Computed values

YScAg2 (space group P4/mmm, tetragonal)
functional: r2SCAN
Y 4d PDOS per atom integrated over occupied states: 2.3
occupied Y 4d band centre relative to E_F: -2.08 eV
Sc 3d PDOS per atom integrated over occupied states: 1.8
occupied Sc 3d band centre relative to E_F: -1.51 eV
Ag 4d PDOS per atom integrated over occupied states: 9.7
occupied Ag 4d band centre relative to E_F: -5.28 eV